Relaxed structures from a DFT study of Au on Ga's site at the As core of the Frank partial of vacancy type in GaAs (F-43m)

They can include metastable forms and reference structures, such as a clean host or a free molecule. Learned potentials proposed many of the starting structures, and made any amorphous part.

The defect in the dipole's cell (As308AuGa307, charge +2, net moment 0.2 μB), relaxed in r2SCAN:
616
Lattice="21.3215 -21.2769 -1.8854 20.0624 21.2769 1.9412 0 0 16.0337" pbc="T T T"
Ga 10.261 -3.658 -0.051
Ga 23.977 -14.348 0.044
Ga 26.314 -11.057 0.047
Ga 7.86 -6.667 0.038
As 7.896 -4.204 0.02
Ga 3.345 -2.986 0.028
Ga 29.527 -1.673 0.05
Ga 26.363 -1.219 0.034
As 3.48 -0.506 0.039
As 19.11 -18.337 0.09
Ga 21.496 -17.58 0.088
As 21.61 -15.118 0.064
Ga 16.959 -14.103 0.076
As 23.992 -11.883 0.058
As 17.013 -11.637 0.071
As 30.862 -11.091 0.098
Ga 19.362 -10.953 0.068
Ga 12.439 -10.416 0.077
As 26.298 -8.591 0.058
As 19.386 -8.501 0.066
As 12.449 -7.961 0.086
Ga 21.711 -7.76 0.064
Ga 28.511 -7.554 0.087
Ga 14.819 -7.399 0.059
As 33.077 -7.367 0.077
Ga 35.293 -6.209 0.079
As 21.712 -5.313 0.062
As 28.491 -5.158 0.071
As 14.844 -4.963 0.058
Ga 24.014 -4.55 0.059
Ga 17.194 -4.337 0.067
Ga 30.546 -3.852 0.076
As 35.285 -3.696 0.069
Ga 37.648 -2.83 0.065
As 24.104 -2.114 0.052
As 17.243 -1.913 0.083
Ga 19.562 -1.174 0.07
Ga 12.642 -0.738 0.065
As 37.714 -0.339 0.05
As 12.772 1.591 0.835
Ga 9.479 7.733 1.691
As 7.45 6.168 1.9
As 14.035 7.695 1.869
Ga 16.296 8.606 1.944
As 25.156 -15.153 2.049
Ga 27.51 -14.299 2
As 4.488 -3.869 2.03
Ga 6.87 -3.223 2.038
As 7.123 -0.729 2.037
As 34.071 -0.286 2.048
Ga 4.795 0.295 2.011
Ga 31.877 1 2.036
As 22.986 1.174 2.05
Ga 25.295 1.948 2.041
As 4.961 2.802 1.995
As 32.158 3.481 2.024
Ga 7.381 3.562 1.991
Ga 34.546 4.034 2.026
As 25.294 4.356 2.025
As 18.494 4.535 2.019
Ga 27.643 4.922 2.022
Ga 20.796 5.305 2.015
As 34.661 6.519 2.013
As 27.724 7.355 2.006
As 20.838 7.741 1.994
Ga 30.108 7.854 2.008
Ga 23.156 8.474 1.998
As 30.129 10.311 1.998
As 23.186 10.914 1.985
As 16.337 11.051 1.978
Ga 11.71 11.441 1.961
Ga 25.527 11.587 1.988
Ga 18.638 11.874 1.983
As 25.557 14.031 1.975
As 18.646 14.329 1.968
Ga 20.982 15.098 1.971
As 21.039 17.556 1.96
As 22.68 -18.409 2.095
Ga 17.944 -17.487 2.093
As 18.079 -15.009 2.078
Ga 20.444 -14.28 2.071
As 20.496 -11.816 2.072
As 27.504 -11.789 2.063
As 13.557 -11.342 2.071
Ga 22.834 -11.054 2.066
Ga 15.912 -10.722 2.075
Ga 29.683 -10.559 2.121
As 22.849 -8.594 2.069
As 15.929 -8.269 2.075
As 29.756 -8.102 2.094
Ga 25.158 -7.777 2.067
As 8.96 -7.583 2.05
Ga 18.28 -7.628 2.073
Ga 11.31 -6.979 2.059
Ga 31.889 -6.731 2.089
As 25.15 -5.323 2.067
As 18.297 -5.188 2.074
As 11.319 -4.494 2.055
Ga 20.615 -4.46 2.07
Ga 27.394 -4.361 2.077
As 31.882 -4.224 2.078
Ga 13.727 -4.132 2.067
Ga 34.061 -2.901 2.068
As 20.687 -2.021 2.067
As 27.719 -1.935 2.064
As 13.699 -1.729 2.072
Ga 22.997 -1.254 2.062
Ga 16.08 -1.075 2.065
Ga 38.954 0.462 2.052
As 16.273 1.322 2.083
Ga 18.539 2.106 2.059
Ga 13.802 5.292 2.112
As 11.345 4.971 2.279
As 12.717 1.592 3.324
As 10.836 7.03 3.591
Ga 12.902 8.355 3.883
As 19.967 20.877 3.943
As 12.453 -7.945 4.04
Ga 3.347 -2.972 4.023
Ga 29.527 -1.684 4.029
As 3.488 -0.487 3.991
Ga 1.157 0.395 3.99
As 30.536 0.503 4.045
Ga 35.365 0.527 4.043
Ga 15.037 2.168 3.985
As 8.57 2.615 3.997
As 35.622 3.055 4.035
Ga 3.747 3.645 3.978
As 28.732 4.117 4.046
As 21.894 4.453 4.028
Ga 31.124 4.476 4.041
As 15.118 4.561 4.021
Ga 24.206 5.19 4.039
Ga 17.394 5.369 4.022
As 31.216 6.933 4.018
Ga 33.585 7.475 4.02
As 24.267 7.619 4.002
As 17.413 7.799 3.967
Ga 26.611 8.267 3.989
Ga 19.719 8.59 3.992
As 26.644 10.7 3.987
As 12.911 10.778 3.956
As 19.758 11.035 3.99
Ga 29.021 11.236 3.998
Ga 15.152 11.813 3.972
Ga 22.082 11.788 3.991
As 22.117 14.241 3.978
As 15.16 14.283 3.965
Ga 24.469 14.942 3.983
Ga 17.479 15.146 3.968
As 17.506 17.611 3.957
Ga 19.873 18.402 3.959
As 19.11 -18.341 4.1
Ga 21.497 -17.585 4.099
As 21.601 -15.122 4.078
Ga 23.961 -14.351 4.06
Ga 16.961 -14.108 4.082
As 23.981 -11.885 4.075
As 17.017 -11.642 4.077
Ga 26.295 -11.053 4.07
Ga 19.368 -10.955 4.08
Ga 12.445 -10.401 4.059
As 26.294 -8.591 4.076
As 19.391 -8.503 4.078
Ga 21.718 -7.765 4.079
Ga 28.512 -7.567 4.097
Ga 14.818 -7.377 4.083
As 33.079 -7.431 4.077
Ga 7.863 -6.658 4.058
Ga 35.283 -6.237 4.079
As 21.715 -5.317 4.077
As 28.494 -5.171 4.084
As 14.836 -4.935 4.092
Ga 24.019 -4.558 4.079
Ga 17.188 -4.324 4.074
As 7.903 -4.19 4.059
Ga 30.548 -3.863 4.086
As 35.281 -3.716 4.066
Ga 37.642 -2.839 4.072
As 24.1 -2.121 4.074
As 17.236 -1.9 4.059
Ga 19.555 -1.165 4.056
Ga 26.359 -1.228 4.078
Ga 12.676 -0.731 4.089
As 37.711 -0.345 4.054
Ga 8.244 0.111 4.114
As 26.395 1.152 4.061
As 19.559 1.268 4.092
Ga 21.86 2.019 4.053
Ga 11.017 3.325 4.063
Ga 10.267 -3.65 4.159
As 10.343 -1.223 4.786
Ga 28.614 1.827 4.807
Ga 9.56 7.377 5.731
As 7.372 6.144 5.879
As 13.983 7.547 5.911
As 9.608 9.917 5.909
Ga 27.5 -14.331 6.026
Ga 29.724 -10.667 6.037
As 4.467 -3.862 6.032
Ga 6.832 -3.179 6.047
As 6.919 -0.647 6.05
Ga 4.661 0.328 6.011
Ga 31.936 0.874 6.046
Ga 25.217 1.918 6.049
As 4.952 2.811 5.976
As 32.155 3.413 6.033
Ga 7.374 3.59 5.965
Ga 34.53 4.024 6.036
As 25.326 4.346 6.031
As 18.484 4.549 6.045
Ga 13.882 5.094 6.039
Ga 27.663 5.056 6.027
Ga 20.791 5.295 6.034
As 34.661 6.51 6.026
As 27.712 7.453 6.012
As 20.843 7.736 5.994
Ga 30.112 7.874 6.015
Ga 16.242 8.532 5.973
Ga 23.16 8.478 6.002
As 30.138 10.327 6.005
As 23.193 10.916 5.996
As 16.288 10.995 5.977
Ga 11.693 11.352 5.959
Ga 25.538 11.573 5.999
Ga 18.598 11.85 5.986
As 25.565 14.024 5.989
As 18.63 14.311 5.974
Ga 20.972 15.093 5.976
As 21.039 17.554 5.963
As 22.692 -18.412 6.104
Ga 17.938 -17.486 6.098
As 25.147 -15.162 6.066
As 18.079 -15.008 6.089
Ga 20.445 -14.279 6.086
As 20.502 -11.816 6.087
As 27.51 -11.822 6.066
As 13.546 -11.321 6.076
Ga 22.843 -11.056 6.089
Ga 15.91 -10.734 6.08
As 22.858 -8.596 6.087
As 15.929 -8.287 6.075
As 29.788 -8.19 6.066
Ga 25.172 -7.786 6.093
As 8.98 -7.59 6.057
Ga 18.274 -7.628 6.079
Ga 11.363 -7.1 6.07
Ga 31.895 -6.764 6.077
As 25.159 -5.332 6.087
As 18.287 -5.19 6.078
As 11.408 -4.669 6.068
Ga 20.602 -4.461 6.075
Ga 27.419 -4.406 6.108
As 31.889 -4.248 6.081
Ga 13.733 -3.988 6.083
Ga 34.075 -2.931 6.072
As 20.649 -2.025 6.072
As 27.737 -1.969 6.085
As 13.836 -1.531 6.104
Ga 22.963 -1.261 6.068
Ga 16.19 -1.015 6.072
As 34.129 -0.325 6.055
Ga 38.96 0.457 6.059
As 22.938 1.167 6.057
As 16.031 1.391 6.1
Ga 18.371 2.124 6.068
As 12.089 3.442 6.254
As 10.372 -1.197 7.318
Ga 28.615 1.824 7.279
As 10.714 6.855 7.783
Ga 8.321 0.188 7.929
Ga 12.826 8.22 7.915
As 19.99 20.878 7.95
As 7.913 -4.189 8.029
Ga 10.272 -3.628 7.968
Ga 3.35 -2.969 8.036
As 3.491 -0.485 8.038
Ga 1.158 0.392 8.025
As 30.535 0.494 8.044
As 26.397 1.159 8.04
As 19.549 1.267 8.045
As 8.578 2.799 7.992
As 35.62 3.05 8.039
Ga 3.77 3.637 7.983
As 28.732 4.122 8.014
Ga 10.713 4.33 8.05
As 21.896 4.453 8.041
Ga 31.124 4.477 8.019
Ga 24.207 5.191 8.019
As 31.216 6.934 8.017
Ga 33.581 7.49 8.023
As 24.264 7.619 8.011
As 17.437 7.79 7.976
Ga 26.609 8.264 8.032
Ga 19.735 8.588 7.991
As 12.881 10.684 7.96
As 26.645 10.696 8.012
As 19.75 11.034 7.99
Ga 29.019 11.233 8.009
Ga 15.118 11.775 7.972
Ga 22.076 11.789 7.994
As 22.113 14.242 7.983
As 15.144 14.259 7.971
Ga 24.463 14.947 7.984
Ga 17.467 15.135 7.974
As 17.504 17.605 7.963
Ga 19.877 18.401 7.965
As 19.105 -18.338 8.101
Ga 21.489 -17.582 8.096
As 21.61 -15.12 8.091
Ga 23.978 -14.354 8.086
Ga 16.961 -14.104 8.092
As 24.009 -11.89 8.095
As 17.015 -11.638 8.087
Ga 26.342 -11.078 8.098
Ga 19.363 -10.953 8.087
Ga 12.439 -10.412 8.091
As 26.325 -8.616 8.097
As 19.386 -8.501 8.084
As 12.45 -7.955 8.099
Ga 21.71 -7.761 8.083
Ga 28.588 -7.679 8.12
Ga 14.817 -7.386 8.068
As 33.076 -7.441 8.082
Ga 7.868 -6.657 8.05
Ga 35.281 -6.243 8.089
As 21.706 -5.314 8.08
As 28.54 -5.251 8.103
As 14.839 -4.948 8.061
Ga 24.007 -4.552 8.079
Ga 17.186 -4.318 8.08
Ga 30.555 -3.876 8.088
As 35.282 -3.721 8.082
Ga 37.642 -2.843 8.079
As 24.091 -2.116 8.07
As 17.226 -1.895 8.097
Ga 29.527 -1.696 8.064
Ga 19.546 -1.165 8.085
Ga 26.349 -1.22 8.053
Ga 12.684 -0.593 8.092
As 37.709 -0.349 8.065
Ga 35.363 0.523 8.064
Ga 21.851 2.019 8.056
As 15.106 4.535 8.081
Ga 17.381 5.361 8.063
Ga 14.935 2.134 8.209
As 12.579 1.74 8.879
Ga 9.458 7.519 9.742
As 7.366 6.135 9.923
As 14.079 7.673 9.928
As 4.499 -3.859 10.036
Ga 6.884 -3.199 10.029
As 7.159 -0.69 9.999
Ga 4.802 0.29 10.016
Ga 31.877 0.996 10.049
As 4.958 2.791 10.003
As 32.158 3.477 10.039
Ga 7.365 3.557 9.988
Ga 34.545 4.033 10.04
As 25.29 4.361 10.041
Ga 27.64 4.922 10.037
Ga 20.799 5.305 10.048
As 34.662 6.517 10.028
As 27.724 7.355 10.02
As 20.841 7.742 10.006
Ga 30.108 7.853 10.022
Ga 23.158 8.477 10.012
Ga 16.329 8.601 9.974
As 9.58 9.977 9.957
As 30.132 10.309 10.013
As 23.191 10.918 10
As 16.306 11.04 9.983
Ga 11.707 11.346 9.966
Ga 25.532 11.593 10.003
Ga 18.615 11.872 9.99
As 25.565 14.039 9.989
As 18.639 14.326 9.98
Ga 20.98 15.101 9.984
As 21.043 17.559 9.973
As 22.661 -18.419 10.1
Ga 17.944 -17.487 10.108
As 25.164 -15.18 10.094
As 18.078 -15.01 10.096
Ga 27.54 -14.384 10.075
Ga 20.443 -14.282 10.094
As 27.529 -11.874 10.13
As 20.499 -11.817 10.09
As 13.555 -11.342 10.084
Ga 22.838 -11.055 10.089
Ga 15.91 -10.72 10.087
As 22.851 -8.595 10.085
As 15.926 -8.267 10.083
Ga 25.161 -7.781 10.083
As 8.962 -7.587 10.06
Ga 18.275 -7.624 10.085
Ga 11.31 -6.979 10.072
Ga 31.906 -6.774 10.094
As 25.153 -5.327 10.077
As 18.29 -5.184 10.084
As 11.32 -4.494 10.07
Ga 20.606 -4.455 10.083
Ga 27.404 -4.381 10.064
As 31.894 -4.256 10.084
Ga 13.727 -4.123 10.071
Ga 34.065 -2.912 10.078
As 20.676 -2.017 10.079
As 27.716 -1.95 10.057
As 13.691 -1.724 10.071
Ga 22.985 -1.249 10.074
Ga 16.066 -1.065 10.094
As 34.07 -0.293 10.063
Ga 38.951 0.461 10.062
As 22.981 1.179 10.06
As 16.238 1.332 10.09
Ga 25.29 1.954 10.052
Ga 18.511 2.104 10.072
As 18.499 4.534 10.066
Ga 13.992 5.274 10.099
Ga 29.773 -10.802 10.153
As 29.831 -8.279 10.161
As 11.585 4.715 10.426
As 12.744 1.48 11.416
As 10.864 6.806 11.591
Ga 12.884 8.287 11.917
Ga 3.341 -2.99 12.028
Ga 29.527 -1.683 12.035
As 3.472 -0.513 11.981
Ga 1.149 0.386 11.996
Ga 15.036 2.141 12.026
As 8.53 2.534 12.004
As 35.622 3.055 12.049
Ga 3.722 3.62 11.982
As 31.216 6.933 12.033
Ga 33.584 7.475 12.034
As 24.267 7.618 12.018
As 17.435 7.791 11.994
Ga 26.611 8.267 12.003
Ga 19.737 8.588 12.01
As 12.876 10.734 11.997
As 26.644 10.699 12.001
As 19.755 11.035 11.995
Ga 29.021 11.233 12.011
Ga 15.128 11.787 11.986
Ga 22.081 11.791 12
As 22.121 14.245 11.989
As 15.151 14.266 11.981
Ga 24.474 14.949 11.994
Ga 17.472 15.136 11.982
As 17.501 17.604 11.971
Ga 19.869 18.396 11.97
As 19.961 20.871 11.952
As 19.112 -18.338 12.117
Ga 21.499 -17.587 12.116
As 21.605 -15.124 12.099
Ga 23.967 -14.358 12.089
Ga 16.957 -14.107 12.098
As 23.991 -11.89 12.094
As 17.012 -11.641 12.091
Ga 26.309 -11.061 12.105
Ga 19.361 -10.953 12.092
Ga 12.444 -10.405 12.073
As 26.296 -8.597 12.089
As 19.386 -8.502 12.089
As 12.451 -7.951 12.054
Ga 21.711 -7.761 12.088
Ga 28.513 -7.574 12.073
Ga 14.817 -7.383 12.095
As 33.101 -7.355 12.11
Ga 7.857 -6.672 12.063
Ga 35.312 -6.201 12.098
As 21.711 -5.314 12.085
As 28.499 -5.175 12.066
As 14.837 -4.945 12.096
Ga 24.013 -4.552 12.081
Ga 17.187 -4.328 12.09
As 7.894 -4.207 12.054
Ga 30.55 -3.862 12.076
As 35.291 -3.693 12.085
Ga 37.652 -2.828 12.087
As 24.098 -2.116 12.079
As 17.234 -1.906 12.076
Ga 19.552 -1.168 12.075
Ga 26.359 -1.225 12.075
Ga 12.671 -0.822 12.129
As 37.715 -0.337 12.07
Ga 8.223 0.044 12.123
As 30.537 0.504 12.059
Ga 35.366 0.528 12.056
As 26.396 1.155 12.065
As 19.559 1.264 12.095
Ga 21.859 2.018 12.065
Ga 11.003 3.057 12.148
As 28.733 4.118 12.06
As 15.09 4.536 12.121
As 21.896 4.452 12.056
Ga 31.125 4.476 12.054
Ga 24.208 5.19 12.061
Ga 17.383 5.357 12.074
Ga 10.258 -3.682 12.178
As 10.327 -1.267 12.82
Ga 28.613 1.828 12.818
Ga 9.914 6.141 13.79
As 7.418 5.915 13.922
As 14.024 7.614 13.95
Ga 27.577 -14.361 14.046
As 4.441 -3.889 14.048
Ga 6.806 -3.245 14.047
As 6.862 -0.742 14.023
Ga 4.612 0.259 14.019
As 4.862 2.728 13.978
Ga 7.246 3.429 13.958
As 32.156 3.416 14.048
As 25.333 4.342 14.046
Ga 27.667 5.058 14.041
As 34.659 6.511 14.042
As 27.711 7.455 14.028
As 20.847 7.733 14.016
Ga 30.111 7.873 14.03
Ga 23.164 8.474 14.021
Ga 16.291 8.565 13.993
As 30.136 10.326 14.021
As 23.187 10.913 14.008
As 16.305 11.021 13.991
Ga 11.776 11.471 14.034
Ga 25.533 11.568 14.012
Ga 18.614 11.859 13.995
As 25.558 14.018 14.003
As 18.634 14.318 13.989
Ga 20.974 15.091 13.989
As 21.034 17.55 13.976
As 22.69 -18.411 14.126
Ga 17.942 -17.484 14.118
As 25.19 -15.165 14.073
As 18.075 -15.006 14.105
Ga 20.439 -14.28 14.1
As 20.494 -11.815 14.097
As 27.547 -11.817 14.082
As 13.544 -11.321 14.092
Ga 22.831 -11.051 14.093
Ga 15.908 -10.735 14.096
Ga 29.68 -10.484 14.14
As 22.849 -8.591 14.093
As 15.928 -8.288 14.092
As 29.743 -8.049 14.094
Ga 25.157 -7.771 14.091
As 8.971 -7.595 14.072
Ga 18.274 -7.632 14.094
Ga 11.359 -7.12 14.087
Ga 31.891 -6.702 14.107
As 25.153 -5.319 14.087
As 18.29 -5.195 14.093
As 11.405 -4.695 14.087
Ga 20.606 -4.464 14.09
Ga 27.407 -4.377 14.082
As 31.877 -4.201 14.094
Ga 13.74 -4.043 14.102
Ga 34.078 -2.911 14.09
As 20.658 -2.028 14.087
As 27.743 -1.947 14.072
As 13.842 -1.594 14.129
Ga 22.973 -1.263 14.082
Ga 16.194 -1.049 14.101
As 34.133 -0.313 14.072
Ga 38.964 0.461 14.076
Ga 31.936 0.88 14.06
As 22.942 1.165 14.068
As 16.071 1.361 14.109
Ga 25.221 1.913 14.059
Ga 18.404 2.113 14.083
Ga 34.532 4.024 14.052
As 18.475 4.54 14.086
Ga 13.815 5.19 14.1
Ga 20.787 5.294 14.061
As 11.466 4.277 14.209
As 9.754 10.008 14.196
As 10.312 -1.232 15.349
Ga 28.613 1.834 15.291
As 10.498 7.907 15.392
Ga 12.895 8.472 15.888
Ga 8.161 0.062 15.952
Ga 1.158 0.393 16.046
As 8.335 2.555 15.983
Ga 3.767 3.629 16.007
As 28.733 4.128 16.03
Ga 31.126 4.478 16.037
Ga 24.216 5.187 16.034
As 31.215 6.936 16.034
Ga 33.58 7.49 16.04
As 24.265 7.615 16.031
As 17.435 7.789 16
Ga 26.609 8.262 16.05
Ga 19.737 8.582 16.013
As 26.639 10.693 16.028
As 12.993 10.872 16.019
As 19.748 11.028 16.005
Ga 29.014 11.229 16.025
Ga 22.073 11.779 16.01
Ga 15.221 11.868 16.007
As 22.102 14.23 15.999
As 15.181 14.326 15.994
Ga 24.449 14.926 16.001
Ga 17.499 15.168 15.994
As 17.518 17.629 15.981
Ga 19.888 18.41 15.982
As 19.995 20.884 15.967
As 30.535 0.513 16.061
Ga 35.367 0.529 16.084
As 26.399 1.161 16.056
As 19.566 1.258 16.065
Ga 21.866 2.013 16.074
As 35.622 3.055 16.058
As 21.907 4.447 16.056
As 14.998 4.554 16.128
Ga 17.315 5.358 16.074
Ga 15.073 2.157 16.203
Au 10.766 2.788 16.151
